| compound | space group | system | functional | result |
|---|---|---|---|---|
| Ni₄TiMg₃ | #123 | point defect Ag_Ni (9-fold site), 1 of 16 replaced | HSE06 hybrid DFT | density of states within about 0.4 eV of the Fermi level 0.431 states/eV per atom |
| MgCdSc3Ag | I4/mmm | - | DFT (PBEsol) | density of states within about 0.4 eV of the Fermi level 1.022 states/eV per atom; shear modulus (Hill average) 36.81 GPa; Young's modulus (Hill average) 94.11 GPa; highest zone-centre vibration of the computed cell 261.7 cm⁻¹; energy of mixing from Mg2Sc3Ag and Cd2Sc3Ag in the P4/mmm structure -7.554 meV/atom; Poisson's ratio (Hill average) 0.278 |
| monoclinic barium iridate | #12 | point defect Sb_Ir (site 3 of 4), 1 of 6 replaced | DFT (PBEsol) | density of states within about 0.4 eV of the Fermi level 0.346 states/eV per atom; spin polarisation near the Fermi level -7.02 %; net spin moment of the cell 1.524 μB; largest spin moment on one atom 0.418 μB |
| Ag4Zn5 | I4/mmm | - | HSE12s | density of states within about 0.4 eV of the Fermi level 0.212 states/eV per atom |
| InY₃La₁₂ | #123 | point defect Inᵢ[0], supercell of 32 atoms | HSE06 hybrid DFT | density of states within about 0.4 eV of the Fermi level 1.009 states/eV per atom |
| Ni₂MoSi₂ | #127 | point defect Zn_Si, 1 of 12 replaced | DFT (PBEsol) | density of states within about 0.4 eV of the Fermi level 0.476 states/eV per atom |
| IrGe4 | P3121 | - | r2SCAN+SOC | density of states within about 0.4 eV of the Fermi level 0.208 states/eV per atom |
| ordered Ta₀.₇₅Nb₀.₂₅W₂ | #156 | point defect Nb_Ta[0] (next to 8 W), supercell of 36 atoms | DFT (PBEsol) | density of states within about 0.4 eV of the Fermi level 0.486 states/eV per atom |
| In₃PdSc₄ | #123 | - | AM05 | density of states within about 0.4 eV of the Fermi level 0.805 states/eV per atom |
| Y₅Ge₃ | #193 | point defect Mg_Ge, 1 of 12 replaced | r2SCAN+D3(BJ)-ATM | density of states within about 0.4 eV of the Fermi level 0.621 states/eV per atom |
| hexagonal tricobalt nitride | - | point defect Mn_Co, 1 of 18 replaced | DFT (PBEsol) | density of states within about 0.4 eV of the Fermi level 1.226 states/eV per atom; spin polarisation near the Fermi level -38.09 %; net spin moment of the cell 15.88 μB; largest spin moment on one atom 2.027 μB |
| AlB2-type YB2 | P6/mmm | Bi substituting for Y, 1 in 8 | TM | density of states within about 0.4 eV of the Fermi level 0.303 states/eV per atom |
| CoIr₂Ru | #119 | - | BLYP | density of states within about 0.4 eV of the Fermi level 1.267 states/eV per atom |
| Co3Si | P63/mmc | In substituting for Co, 1 in 18 | r2SCAN+rVV10 | density of states within about 0.4 eV of the Fermi level 1.063 states/eV per atom |
| PdNb₂ | #69 | point defect Ti_Nb, 1 of 18 replaced | r2SCAN+SOC | density of states within about 0.4 eV of the Fermi level 0.761 states/eV per atom |
| Sr2MgAu3Al4 | C222 | Si substituting for Al (site 1 of 3), 1 in 12 | r2SCAN-L | density of states within about 0.4 eV of the Fermi level 0.468 states/eV per atom |